Calculated properties

compound	space group	theory	net moment [μB/atom]
Ca2F6Hg	P-3m1, No. 164	r2SCAN+rVV10	0.00
CInNb2 MAX phase	-	r2SCAN+rVV10	0.00
Na2ZrTeO6	R-3	r2SCAN	0.00
GeTe	I4mm, No. 107	optB86b-vdW	0.00
LuPtZn	Pnma	PBEsol	0.00
BrSbSe	Pnma, No. 62	r2SCAN+rVV10	0.00
CuLa2RbSe4	Cmcm, No. 63	r2SCAN	0.00
Nb2S4Sn	R-3m, No. 166	r2SCAN	0.00
Li2O4SiTl2	I-42m, No. 121	r2SCAN	0.00
cubic Na2O4W	-	PBE0	0.00
In3Y5	I4/mcm, No. 140	r2SCAN	0.14
AgI	P6_3/mmc, No. 194	r2SCAN+D4	0.00
CuH3Li4	R-3m, No. 166	vdW-DF3-opt2	0.00
AsLiO7P2	P2_1, No. 4	r2SCAN	0.00
C2CuTi3	P-3m1, No. 164	r2SCAN	0.00
BiF6Tl	R-3, No. 148	r2SCAN+rVV10	0.00